DFT results

Formula & Space group & Case & Theory & Remark & Result \\
\hline
tetragonal Zr$_{2}$AgAs$_{4}$ & P-4m2, No. 115 & - & DFT-HSE06 & - & formation energy -0.79 eV per atom \\
Pt4NiAu & P4/mmm & - & DFT-HSE06 & doubtful: the run may have ended in a false, metastable or unconverged electronic or spin state; without LO-TO splitting & highest zone-center phonon 239 cm⁻¹ \\
monoclinic In$_{2}$GaAlP$_{3}$As & Cm, No. 8 & - & PBE0 & - & calculated smallest direct gap 2.457 eV \\
orthorhombic Li$_{2}$TaNbO$_{6}$ & Imm2, No. 44 & - & DFT-HSE06 & - & calculated smallest direct gap 4.190 eV; hole mass (harmonic mean over directions) 1.550 m_e \\
cubic Cs$_{2}$NaZnF$_{6}$ & Fm-3m, No. 225 & - & DFT (LDA) & doubtful: the average over energy may be far from the value at the Fermi level itself, and can even change the other way & density of states within about 0.2 eV of the Fermi level 0.966 states/eV per atom \\
rhombohedral NaBiHf$_{2}$O$_{6}$ & R3, No. 146 & - & DFT-PBEsol & - & elastic Debye temperature 398.4 K \\
orthorhombic HfSi$_{2}$GeO$_{8}$ & Immm, No. 71 & - & DFT-PBEsol & - & transverse speed of sound in a polycrystal 4.612 km/s; elastic Debye temperature 723.3 K \\
monoclinic InGaAlN$_{3}$ & Cm, No. 8 & under biaxial strain of +1.6% in the (010) plane, other dimensions fixed & DFT-HSE06 & - & calculated smallest direct gap 2.178 eV \\
cubic Co$_{3}$Ge & Pm-3m, No. 221 & - & rSCAN & - & density of states within about 0.2 eV of the Fermi level 1.537 states/eV per atom; mean Fermi velocity 2.224 10⁵ m/s; spin polarisation near the Fermi level -72.19 %; largest spin moment on one atom 1.639 μB \\
CdZn3Se3Te & Cm & +1.5% uniaxial strain along [001] & DFT-PBEsol & - & energy relative to the unstrained cell 1.014 meV/atom; uniaxial stress, positive in tension 0.870 GPa \\
tetragonal In$_{5}$P$_{2}$As$_{3}$ & I-4m2, No. 119 & - & GFN1-xTB (tight binding) & without LO-TO splitting & highest zone-center phonon 341 cm⁻¹ \\
In3PSb2 & P3m1 & - & DFT (LDA) & - & formation energy -0.10 eV per atom \\